Relaxed structures from a DFT study of the etch step HF(g) → F (on 1 Mo) + H (on 1 N) (HF splitting its H-F bond, starting over Mo and N) on bare β-Mo2N(001)

They can include metastable forms and reference structures, such as a clean host or a free molecule. Learned potentials proposed many of the starting structures, and made any amorphous part.

A slab (FHMo64N32), relaxed in r2SCAN+rVV10 with the first 48 atoms held:
98
Lattice="12.0144 0 0 0 12.0144 0 0 0 20" pbc="T T F"
Mo 3.004 0 6
Mo 9.011 0 6
Mo 0 3.004 6
Mo 6.007 3.004 6
Mo 3.004 6.007 6
Mo 9.011 6.007 6
Mo 0 9.011 6
Mo 6.007 9.011 6
N 4.505 1.502 6.111
N 10.513 1.502 6.111
N 1.502 4.505 6.111
N 7.509 4.505 6.111
N 4.505 7.509 6.111
N 10.513 7.509 6.111
N 1.502 10.513 6.111
N 7.509 10.513 6.111
Mo 0 0 6.221
Mo 6.007 0 6.221
Mo 3.004 3.004 6.221
Mo 9.011 3.004 6.221
Mo 0 6.007 6.221
Mo 6.007 6.007 6.221
Mo 3.004 9.011 6.221
Mo 9.011 9.011 6.221
Mo 1.502 1.502 7.975
Mo 7.509 1.502 7.975
Mo 4.505 4.505 7.975
Mo 10.513 4.505 7.975
Mo 1.502 7.509 7.975
Mo 7.509 7.509 7.975
Mo 4.505 10.513 7.975
Mo 10.513 10.513 7.975
N 3.004 0 8.085
N 9.011 0 8.085
N 0 3.004 8.085
N 6.007 3.004 8.085
N 3.004 6.007 8.085
N 9.011 6.007 8.085
N 0 9.011 8.085
N 6.007 9.011 8.085
Mo 4.505 1.502 8.196
Mo 10.513 1.502 8.196
Mo 1.502 4.505 8.196
Mo 7.509 4.505 8.196
Mo 4.505 7.509 8.196
Mo 10.513 7.509 8.196
Mo 1.502 10.513 8.196
Mo 7.509 10.513 8.196
N 1.5 1.502 10.085
N 7.506 1.498 10.074
N 4.503 4.503 10.075
N 10.511 4.505 10.08
N 1.503 7.51 10.074
N 7.508 7.508 10.08
N 4.509 10.506 10.051
N 10.512 10.513 10.075
Mo 0 0.011 10.18
Mo 2.993 3.003 10.18
Mo 9.005 3 10.183
Mo 0.003 6.013 10.183
Mo 6.005 6.009 10.182
Mo 3.009 9.017 10.164
Mo 9.009 9.012 10.182
Mo 6 12.008 10.164
Mo 6.015 3.014 10.3
Mo 12.011 3.006 10.306
Mo 3.003 6.005 10.303
Mo 9.009 6.007 10.307
Mo 6 9.016 10.309
Mo 12.002 9.001 10.3
Mo 3.008 12.009 10.299
Mo 9.01 12.012 10.303
Mo 4.509 1.513 11.957
Mo 10.521 1.501 11.963
Mo 1.501 4.496 11.963
Mo 7.506 4.511 11.962
Mo 4.497 7.505 11.96
Mo 10.505 7.511 11.962
Mo 1.489 10.507 11.956
Mo 7.511 10.519 11.961
Mo 1.538 1.465 12.083
Mo 7.529 1.528 12.062
Mo 4.513 4.516 12.065
Mo 10.518 4.499 12.067
Mo 1.474 7.489 12.062
Mo 7.499 7.517 12.069
Mo 4.485 10.532 12.077
Mo 10.502 10.504 12.065
N 6.02 0.01 12.313
N 2.992 8.997 12.313
N 3.007 3.017 12.351
N 9.018 3.015 12.37
N 6.009 6.012 12.365
N 12.002 6 12.371
N 9.005 9.008 12.365
N 12.001 12.01 12.352
H 3.298 11.722 13.858
F 3.905 11.112 14.312

A slab (FHMo64N32, net moment 0.1 μB), relaxed in r2SCAN+rVV10 with the first 48 atoms held:
98
Lattice="12.0144 0 0 0 12.0144 0 0 0 20" pbc="T T F"
Mo 3.004 0 6
Mo 9.011 0 6
Mo 0 3.004 6
Mo 6.007 3.004 6
Mo 3.004 6.007 6
Mo 9.011 6.007 6
Mo 0 9.011 6
Mo 6.007 9.011 6
N 4.505 1.502 6.111
N 10.513 1.502 6.111
N 1.502 4.505 6.111
N 7.509 4.505 6.111
N 4.505 7.509 6.111
N 10.513 7.509 6.111
N 1.502 10.513 6.111
N 7.509 10.513 6.111
Mo 0 0 6.221
Mo 6.007 0 6.221
Mo 3.004 3.004 6.221
Mo 9.011 3.004 6.221
Mo 0 6.007 6.221
Mo 6.007 6.007 6.221
Mo 3.004 9.011 6.221
Mo 9.011 9.011 6.221
Mo 1.502 1.502 7.975
Mo 7.509 1.502 7.975
Mo 4.505 4.505 7.975
Mo 10.513 4.505 7.975
Mo 1.502 7.509 7.975
Mo 7.509 7.509 7.975
Mo 4.505 10.513 7.975
Mo 10.513 10.513 7.975
N 3.004 0 8.085
N 9.011 0 8.085
N 0 3.004 8.085
N 6.007 3.004 8.085
N 3.004 6.007 8.085
N 9.011 6.007 8.085
N 0 9.011 8.085
N 6.007 9.011 8.085
Mo 4.505 1.502 8.196
Mo 10.513 1.502 8.196
Mo 1.502 4.505 8.196
Mo 7.509 4.505 8.196
Mo 4.505 7.509 8.196
Mo 10.513 7.509 8.196
Mo 1.502 10.513 8.196
Mo 7.509 10.513 8.196
N 1.502 1.5 10.076
N 7.504 1.497 10.075
N 4.505 4.506 10.075
N 10.508 4.502 10.08
N 1.505 7.512 10.082
N 7.506 7.51 10.077
N 4.51 10.517 10.055
N 10.512 10.513 10.075
Mo 0.001 0.001 10.18
Mo 6.009 0.002 10.187
Mo 3 3.004 10.177
Mo 9.002 2.996 10.181
Mo 6.007 6.01 10.18
Mo 12.013 6.008 10.183
Mo 3.014 9.021 10.183
Mo 9.01 9.009 10.178
Mo 9.013 0.001 10.302
Mo 0 3.003 10.305
Mo 6.009 3.006 10.302
Mo 3.004 6.007 10.303
Mo 9.01 6.006 10.305
Mo -0.001 9.01 10.303
Mo 5.993 9.01 10.31
Mo 3.003 12.001 10.31
Mo 4.511 1.515 11.954
Mo 10.518 1.502 11.963
Mo 1.503 4.501 11.959
Mo 7.51 4.51 11.962
Mo 4.5 7.493 11.961
Mo 10.508 7.511 11.959
Mo 1.486 10.507 11.96
Mo 7.522 10.518 11.955
Mo 1.505 1.498 12.065
Mo 7.528 1.519 12.068
Mo 4.51 4.496 12.065
Mo 10.521 4.512 12.068
Mo 1.483 7.49 12.069
Mo 7.505 7.51 12.066
Mo 4.471 10.479 12.081
Mo 10.503 10.514 12.065
N 6.01 0.003 12.377
N 3.001 3.002 12.359
N 9.023 3.016 12.361
N 6.006 6.005 12.362
N 12.009 6.002 12.372
N 2.979 8.987 12.353
N 9.008 9.008 12.36
N 12.012 12.013 12.361
H 5.432 11.439 14.053
F 4.801 10.808 14.403

A slab (FHMo64N32, net moment 0.1 μB), relaxed in r2SCAN+rVV10 with the first 48 atoms held:
98
Lattice="12.0144 0 0 0 12.0144 0 0 0 20" pbc="T T F"
Mo 3.004 0 6
Mo 9.011 0 6
Mo 0 3.004 6
Mo 6.007 3.004 6
Mo 3.004 6.007 6
Mo 9.011 6.007 6
Mo 0 9.011 6
Mo 6.007 9.011 6
N 4.505 1.502 6.111
N 10.513 1.502 6.111
N 1.502 4.505 6.111
N 7.509 4.505 6.111
N 4.505 7.509 6.111
N 10.513 7.509 6.111
N 1.502 10.513 6.111
N 7.509 10.513 6.111
Mo 0 0 6.221
Mo 6.007 0 6.221
Mo 3.004 3.004 6.221
Mo 9.011 3.004 6.221
Mo 0 6.007 6.221
Mo 6.007 6.007 6.221
Mo 3.004 9.011 6.221
Mo 9.011 9.011 6.221
Mo 1.502 1.502 7.975
Mo 7.509 1.502 7.975
Mo 4.505 4.505 7.975
Mo 10.513 4.505 7.975
Mo 1.502 7.509 7.975
Mo 7.509 7.509 7.975
Mo 4.505 10.513 7.975
Mo 10.513 10.513 7.975
N 3.004 0 8.085
N 9.011 0 8.085
N 0 3.004 8.085
N 6.007 3.004 8.085
N 3.004 6.007 8.085
N 9.011 6.007 8.085
N 0 9.011 8.085
N 6.007 9.011 8.085
Mo 4.505 1.502 8.196
Mo 10.513 1.502 8.196
Mo 1.502 4.505 8.196
Mo 7.509 4.505 8.196
Mo 4.505 7.509 8.196
Mo 10.513 7.509 8.196
Mo 1.502 10.513 8.196
Mo 7.509 10.513 8.196
N 1.503 1.5 10.074
N 7.5 1.5 10.078
N 4.505 4.502 10.075
N 10.509 4.503 10.077
N 1.502 7.51 10.076
N 7.507 7.508 10.077
N 4.505 10.519 10.078
N 10.512 10.512 10.076
Mo 5.995 0.012 10.209
Mo 3.004 3.002 10.185
Mo 9.006 3.007 10.177
Mo 6.008 6.008 10.178
Mo 12.011 6.01 10.176
Mo 3 9.015 10.178
Mo 9.013 9.009 10.178
Mo -0.001 12.013 10.178
Mo 0.001 3.004 10.302
Mo 6.008 3.004 10.309
Mo 3.002 6.005 10.302
Mo 9.009 6.004 10.304
Mo 0.001 9.011 10.304
Mo 6.007 9.01 10.303
Mo 3.001 12.011 10.31
Mo 9.009 12.011 10.302
Mo 4.493 1.513 11.976
Mo 10.514 1.5 11.961
Mo 1.497 4.508 11.963
Mo 7.509 4.506 11.959
Mo 4.506 7.507 11.961
Mo 10.513 7.508 11.965
Mo 1.499 10.513 11.96
Mo 7.518 10.502 11.969
Mo 1.483 1.508 12.062
Mo 7.55 1.496 12.065
Mo 4.5 4.524 12.063
Mo 10.516 4.501 12.066
Mo 1.506 7.505 12.066
Mo 7.505 7.508 12.067
Mo 4.509 10.471 12.066
Mo 10.512 10.514 12.066
N 12.013 -0.001 12.362
N 2.99 3.018 12.353
N 9.019 3.01 12.363
N 6.008 6.008 12.363
N 12.012 6.01 12.356
N 2.996 9.002 12.364
N 9.016 9.004 12.357
N 6.023 11.997 12.4
H 5.399 0.605 13.994
F 4.759 1.244 14.323
